Computed values

beta-cobalt(II) pyroarsenate(110) surface (C2/m), 5.0 Å thick | HISS | calculated VBM–CBM gap: 4.97 eV
Ta5Fe(110) surface (P4/mmm), 9.0 Å thick | HISS | calculated VBM–CBM gap: 0.00 eV
BaCdBiF, (100)-cut slab, roughly 9 angstroms thick, using the ordered phase's crystallographic axes, outermost bismuth atoms replaced by phosphorus | HISS | calculated VBM–CBM gap: 1.08 eV
CdZn2Se3 (Cc) | hybrid DFT (HSE06) | calculated VBM–CBM gap: 1.97 eV
RhCo5Ni2 (Pmmn), (100) surface, 10.1 Å film | hybrid DFT (HSE06) | calculated VBM–CBM gap: 0.00 eV
In2GaAl2B3P8 (P222) | hybrid DFT (HSE06) | calculated VBM–CBM gap: 1.34 eV
cobalt metal (Co), (0001)-cut slab, thickness: approx. 10 Å | DFT (LDA) | calculated VBM–CBM gap: 0.00 eV
AgCuZn2(100) surface (I-4m2), 3.7 Å thick | DFT (LDA) | calculated VBM–CBM gap: 0.00 eV
YGaCl4 (C2/m) | DFT (LDA) | calculated VBM–CBM gap: 1.97 eV
FePt2(001) surface (I4/mmm), 5.7 Å thick | DFT (LDA) | calculated VBM–CBM gap: 0.00 eV
Mo2SSeTe2 (C2/m) | HSE06+D3 | calculated VBM–CBM gap: 0.82 eV
AgNi2GaF8 (Cmmm) | HISS | calculated VBM–CBM gap: 4.31 eV
Mg8N4HF3 (R-3m) | LC-ωPBE | calculated VBM–CBM gap: 8.52 eV
Y3C2 (R-3m) | AM05 | calculated VBM–CBM gap: 0.00 eV
YZn2Ga2 (I4/mmm) | vdW-DF3-opt2 | calculated VBM–CBM gap: 0.00 eV
Ti2InN(11-20) surface (R3m), 6.1 Å thick | HISS | calculated VBM–CBM gap: 0.00 eV [expt.: bulk Ti2InN (Cr2AlC type, P63/mmc): band gap = 0 eV (a metal, no gap)]
BaYZn2Ge2, (11-20)-cut slab, around 8 Å in thickness, indices relative to the ordered structure's axes | hybrid DFT (HSE06) | calculated VBM–CBM gap: 0.00 eV
ZrCuSn(11-20) surface (P-6m2), 6.6 Å thick | hybrid DFT (HSE06) | calculated VBM–CBM gap: 0.00 eV
Sc3RuCo2Sn3(10-10) surface (P-62m), 6.4 Å thick | DFT (r2SCAN) | calculated VBM–CBM gap: 0.00 eV
CaAg2In (Fm-3m), (110) surface, 9.8 Å film | HSEsol | calculated VBM–CBM gap: 0.00 eV
LaRhNiSi2 (P4/nmm) | hybrid DFT (HSE06) | calculated VBM–CBM gap: 0.00 eV
tetragonal thallium monosulfide(100) surface (I4/mcm), 3.8 Å thick | DFT (LDA) | calculated VBM–CBM gap: 0.99 eV [expt.: bulk TlS (I4/mcm): band gap = 0.9 eV]
VSn2Se6 (R-3) | PBEsol+DMFT (remark: not the ground state) | calculated VBM–CBM gap: 0.00 eV
Ni2CuAl5 (R3m) | DFT-PBEsol | calculated VBM–CBM gap: 0.00 eV